Calculated properties

DFT (r2SCAN) gives AlMnCo2 (P4/mmm, tetragonal) a Co 3d orbital occupancy per atom of 8.0, an occupied Co 3d band center relative to the Fermi level of -1.69 eV, a Mn 3d orbital occupancy per atom of 5.7, an occupied Mn 3d band center relative to the Fermi level of -2.21 eV, an Al 3p orbital occupancy per atom of 2.5 and an occupied Al 3p band center relative to the Fermi level of -3.74 eV.